Computed values

| compound | space group | method | remark | mixing energy relative to ZnHfO3 and ZnSnO3 in the Pnma structure [meV atom⁻¹] |
|---|---|---|---|---|
| zinc hafnium tin oxide Zn2HfSnO6 | P21/c | LAK | doubtful: it includes the strain energy of another functional's geometry | 0.036 |